Simulation summary

Calculations on the neutral As vacancy in a sheet of Sb2AsS2 (30-atom supercell) with HSE (remark: doubtful) yield a work function φ of 4.11 eV. With r2SCAN+SOC, we obtain for the (11-20) surface of HfZr2NbN4 in R3m (4.8 Å film) a calculated band-gap energy of 0.00 eV. With GGA-PBEsol, we obtain for a neutral Pd-on-Ir antisite defect in PdIr2Ti3 in P4/mmm (24-atom supercell) a N(E) within ~0.4 eV of EF of 1.049 states/eV per atom. With GGA-PBEsol, we obtain for ZnAgPO4 in I-4 a K0 of 81 GPa.